Task: estimate the HSE06 + transition-state theory with r²SCAN prefactors result for H interstitial in low-density amorphous InGaZnO4 (5.24 g/cm³) (independent structural model 6 with 168 atoms) (remark: a learned potential made the glass; the activation energy is too high, to judge by measurements).
Answer: log10 of the Arrhenius prefactor of the diffusivity in cm²/s for charge +1 between 100 and 400 °C -1.3

Q: What does DFT-HSE06 give for Pt on Zr's site in monoclinic ZrO2 (space group P21/c) (charge +2, spin 1, about C1 symmetry, nucleus: O with 1 Pt at 1.98 Å and 3 Zr at 2.24 to 2.45 Å, 2.94 Å from the atom with the most spin) (remark: a lower, rearranged state exists)?
A: The oxygen-17 hyperfine interaction tensor eigenvalue closest to zero is 5.42 MHz, the ¹⁷O HFC principal value A_ii (second largest in magnitude) is 6.98 MHz, the ¹⁷O HFC principal value A_ii (greatest in magnitude) is -27.5 MHz and the core-polarization contribution to the ¹⁷O isotropic hyperfine coupling constant is 9.16 MHz.